First-principles data

r2SCAN+rVV10 gives an isolated Ru atom adsorbed on W(110) covered by two pseudomorphic Mo overlayers (remark: not checked against measurements; the added element's arrangement is assumed) a ΔE_hop, easy direction of 0.735 eV.

r2SCAN+rVV10 gives the 180° domain wall on (010) in polar orthorhombic (Pca21) Hf0.5Zr0.5O2 (with the tetragonal pattern reversed and the polar layers shifted by half a cell, cations ordered in planes that alternate along c, at -3% biaxial strain across the polar axis) (remark: not checked against measurements) a domain wall energy of 248.6 mJ/m², a domain-wall migration barrier for a one-step shift of the whole wall, with O staying in its cation tetrahedron of 353.5 mJ/m², an E_crit for rigid DW motion (0 K, O remaining in its cation tetrahedron) of 46 MV/cm, a polarization step across the wall, oxygen staying in its cation tetrahedron of 127.5 μC/cm2 and a lattice expansion perpendicular to the wall plane of 5 pm.

LAK on r2SCAN geometries predicts that an O atom (bonded to 1 In and 3 Zn; 3.37 Å from the defect) at interstitial H (charge -1; as H on metal; nearest metals Zn at 1.7 Å, Ga at 1.7 Å, Zn at 2.9 Å, Zn at 3.0 Å and In at 3.3 Å) in amorphous In-Ga-Zn oxide (In:Ga:Zn = 1:1:2) (remark: such values missed their lab check; a learned potential made the glass; usually not the lowest form at this charge; includes a lasting rearrangement of the glass; the sign means little, as η is near 1) has an oxygen-17 quadrupolar coupling C_Q of -2.05 MHz.

transition-state theory on r2SCAN+rVV10 predicts that the reaction O-H* + HfI4 → O-HfI3* + HI at a full inhibitor layer of acetylacetone (enol) (bound by Hacac + OH* → C5H7O2* + H2O; 3.3 per nm²) on a-HfO₂ slab with 6.7 surface OH per nm² (1.19 nm² cell, gas at 10 Pa) (remark: not checked against measurements; a surface atom is drawn up, over an unknown barrier; an unconfirmed saddle; one patch of a glass that a learned potential made; with estimated vibrations) has a log10(r_net / s⁻¹) per site at 150 °C, competing reactions neglected of -9.0, a log10(r_net / s⁻¹) per site at 250 °C, competing reactions neglected of -7.6 and a log10(r_net / s⁻¹) per site at 350 °C, competing reactions neglected of -6.6.

transition-state theory on HSE06-D3(BJ) on r2SCAN+rVV10 geometries predicts that one Xe atom on free-standing monolayer h-BN with a four-atom hole (one N and its three neighbours) whose 6 rim atoms are replaced by O (remark: not checked against measurements; rough, by a factor of ten or more; no tunnelling) has a per-pore rate of crossing the membrane barrier as log₁₀(r/s⁻¹), from the free gas at 25 °C and 1 bar of -48.8 and a per-pore rate of crossing the membrane barrier as log₁₀(r/s⁻¹), from the free gas at 400 °C and 1 bar of -18.5.

PBEsol on HSE06 geometries predicts that P on Ga's site in zinc-blende GaAs in F-43m (charge +1, spin 1/2, about C3v symmetry, nucleus: Ga with 4 As at 2.45 to 2.46 Å, 6.16 Å from the atom with the most spin, mean of 6 alike) has a Voronoi spin population of the atom of 0.008 electrons.

LAK on r2SCAN geometries gives an O atom (bonded to 1 Ga and 2 Zn; 2.77 Å from the defect) at interstitial H (charge -1; as H on metal; nearest metals Zn at 1.7 Å, Zn at 1.7 Å, Zn at 2.8 Å, Ga at 2.8 Å and Zn at 3.1 Å) in amorphous gallium zinc oxide with an atomic Ga:Zn ratio of 1:2 (remark: such values missed their lab check; a learned potential made the glass; usually not the lowest form at this charge) an oxygen-17 quadrupolar coupling C_Q of 4.54 MHz.

HSE06 predicts that interstitial O in a stack of amorphous Al2O3 between Ru(0001) electrodes (1.4 Å from the electrode's outer plane at interface 2, 10.5×10¹³ per cm²) (remark: one site in one model; run without spin; not checked against measurements) has a defect formation energy, E_F set by the metal electrode, μ from the total energy of the O₂ molecule of -2.99 eV.

HSE06 predicts that O vacancy near the amorphous HfO₂/amorphous In₃GaZn₂O₈ interface (1.6 Å into the amorphous In3GaZn2O8 from interface 2, at a site bonded to 1 Hf + 2 In + 1 Zn) (remark: one site in one model; shallow levels aren't counted; includes a wider rearrangement of the stack; a lower structure may be missing) has an equilibrium charge state over the entire bandgap of amorphous In₃GaZn₂O₈ of 2 e.

transition-state theory on r2SCAN+rVV10 predicts that the reaction EtI → I* + C2H5* (EtI = iodoethane) on bare Cu(111) slab (0.88 nm² cell, gas at 10 Pa) (remark: this method missed its lab check on sticking probabilities; the product can fall back, so it assumes a further step that takes 1 s) has a log10(r_net / s⁻¹) per site at 150 °C, competing reactions neglected of 4.3, a log10(r_net / s⁻¹) per site at 250 °C, competing reactions neglected of 4.2, a log10(r_net / s⁻¹) per site at 350 °C, competing reactions neglected of 2.6 and a log10(r_net / s⁻¹) per site at 450 °C, competing reactions neglected of 0.6.

HSE06 on r2SCAN geometries gives an In atom (bonded to 5 O; 3.73 Å from the defect) at an O vacancy holding two H (charge 0; as two H on metals; the missing O was bonded to 1 Ga and 3 Zn; nearest metals Zn at 1.7 Å, Zn at 1.9 Å, Zn at 1.9 Å, Ga at 2.4 Å and In at 3.5 Å) in amorphous 1:2:1 indium-gallium-zinc oxide (remark: such values missed their lab check, which had only other elements; a learned potential made the glass; includes a lasting rearrangement of the glass) a ¹¹⁵In C_Q of 124 MHz.

r2SCAN gives the H–H complex (Hᵢ–Hᵢ) in germanium (at the measured lattice, charge 0, Cs symmetry, local vibrational mode: the 2nd highest of 4, mainly a rattling of the whole H2 molecule) (remark: the cell may be too small; less sure, as it changed much in a smaller cell) a fractional contribution of one of the defect's two hydrogen atoms to the kinetic energy of the mode of 0.60, a fraction of the mode's kinetic energy on the other of the two defect H atoms of 0.39 and an angle between ⟨110⟩ and the displacement of one of the two H atoms in the defect of 15 deg.